According to HSE06, monoclinic AlZnNi₃Ca (space group No. 10) (-1.5% uniaxial strain along [100], other dimensions held) has a DOS near EF (about ±0.2 eV) of 0.380 states/eV per atom. According to OFR2, Ba2Zn (space group I4/mmm) has a DOS near EF (about ±0.2 eV) of 1.010 states/eV per atom and a mean Fermi speed of 4.115 10⁵ m/s. According to OFR2, tetragonal nickel monosilicide (NiSi) (space group No. 129) has a DOS near EF (about ±0.2 eV) of 0.281 states/eV per atom and a mean Fermi speed of 5.758 10⁵ m/s. At the LDA level, tetragonal CuHfSi₂ (space group No. 129) (+1.2% biaxial strain in the (001) plane) shows a DOS near EF (about ±0.2 eV) of 0.412 states/eV per atom. According to vdW-DF2, tetragonal Ta₂SrBaO₆ (space group No. 123) has a DOS near EF (about ±0.2 eV) of 0.282 states/eV per atom, a GH of 81.13 GPa, an E_Hill of 209.2 GPa, an elastic stiffness constant C11 of 320.1 GPa, an elastic stiffness constant C12 of 87.76 GPa and an elastic stiffness constant C13 of 89.36 GPa. At the HSE06 level, tetragonal NiAu₅ (space group No. 123) (on the lattice of Pt5Ni) shows a DOS near EF (about ±0.2 eV) of 0.294 states/eV per atom. At the HSE06 level, rhombohedral SnPd₂CuAu₂ (space group No. 160) shows a DOS near EF (about ±0.2 eV) of 0.293 states/eV per atom. At the HSE06 level, cubic InNiRuSc (space group No. 216) shows a DOS near EF (about ±0.2 eV) of 0.239 states/eV per atom, a mean Fermi speed of 4.505 10⁵ m/s, a GH of 75.40 GPa, an E_Hill of 194.1 GPa, an elastic stiffness constant C11 of 229.9 GPa and an elastic stiffness constant C12 of 112.5 GPa. At the HSE12s level, tetragonal ZnIr₂Zr (space group No. 123) (+1.5% biaxial strain in the (110) plane) shows a DOS near EF (about ±0.2 eV) of 0.178 states/eV per atom, a mean Fermi speed of 5.526 10⁵ m/s, an energy difference ΔE with respect to the unstrained lattice of 9.021 meV/atom and an average in-plane normal stress (+ tensile, − compressive) of 5.974 GPa. According to r2SCAN, hexagonal Ga₄MgSr (space group No. 191) has a DOS near EF (about ±0.2 eV) of 0.410 states/eV per atom, a direction-averaged Drude plasma frequency of 6.858 eV, an in-plane Drude plasma frequency of 7.599 eV, an intraband plasma frequency ωp (E ∥ c) of 5.059 eV, a (ρλ)_avg over directions of 10.36 10⁻¹⁶ Ω m² and a ρλ figure of merit for basal-plane transport of 8.751 10⁻¹⁶ Ω m². At the PBEsol level, tetragonal Sn₂Au₂Ba (space group No. 139) (+3% shear strain between [110] and [001]) shows a DOS near EF (about ±0.2 eV) of 0.457 states/eV per atom, an energy difference ΔE with respect to the unstrained lattice of 1.990 meV/atom and a stress in shear of 0.868 GPa. At the HSE06 level, hexagonal Al₃Ta₄ (space group No. 191) shows a DOS near EF (about ±0.2 eV) of 0.582 states/eV per atom. According to HSE06, trigonal OsTi₂ (space group No. 164) has a DOS near EF (about ±0.2 eV) of 0.338 states/eV per atom, an electron spin polarization in an energy window around EF of 23.04 %, a GH of 97.03 GPa, an E_Hill of 253.2 GPa, an elastic stiffness constant C11 of 344.3 GPa and an elastic stiffness constant C12 of 145.6 GPa. At the r2SCAN level, hexagonal SnGaTi₄ (space group No. 187) (-4.5% biaxial strain in the (11-20) plane, other dimensions held) shows a DOS near EF (about ±0.2 eV) of 0.836 states/eV per atom, an energy difference ΔE with respect to the unstrained lattice of 71.52 meV/atom and an average in-plane normal stress (+ tensile, − compressive) of -16.65 GPa. According to HSE06, cubic GaCu₃ (space group No. 221) (remark: doubtful: the k-mesh, or the interpolation on it, may be too coarse) has a DOS near EF (about ±0.2 eV) of 0.239 states/eV per atom and a mean Fermi speed of 13.12 10⁵ m/s. At the OFR2 level, cubic Ag₃Li (space group No. 221) (on the lattice of PtAg3) (remark: doubtful) shows a DOS near EF (about ±0.2 eV) of 0.334 states/eV per atom and a mean Fermi speed of 9.510 10⁵ m/s. According to r2SCAN, trigonal Al₂Ga₃La (space group No. 164) has a DOS near EF (about ±0.2 eV) of 0.307 states/eV per atom and a ρλ figure of merit for basal-plane transport of 13.78 10⁻¹⁶ Ω m². According to WC, Heusler SnRu₂Hf (space group No. 225) has a DOS near EF (about ±0.2 eV) of 0.122 states/eV per atom. According to r2SCAN, V7Re (space group I4/mmm) has a DOS near EF (about ±0.2 eV) of 1.340 states/eV per atom. According to vdW-DF-cx, tetragonal TlAs (space group No. 129) (remark: doubtful) has a DOS near EF (about ±0.2 eV) of 0.400 states/eV per atom. According to r2SCAN-L, YTiIrZn (space group F-43m) (on the lattice of YScIrZn) has a DOS near EF (about ±0.2 eV) of 0.792 states/eV per atom and a mean Fermi speed of 2.583 10⁵ m/s. At the r2SCAN+SOC level, orthorhombic CdZn₃Cu₂Ru₂ (space group No. 69) shows a DOS near EF (about ±0.2 eV) of 0.381 states/eV per atom. At the mBEEF level, cubic ZnMo₃ (space group No. 223) (remark: doubtful: the average over energy may be far from the value at the Fermi level itself, and can even change the other way) shows a DOS near EF (about ±0.2 eV) of 0.620 states/eV per atom. At the AM05 level, tetragonal PtRu (space group No. 123) (on the lattice of FePt) shows a DOS near EF (about ±0.2 eV) of 1.224 states/eV per atom and a mean Fermi speed of 5.334 10⁵ m/s.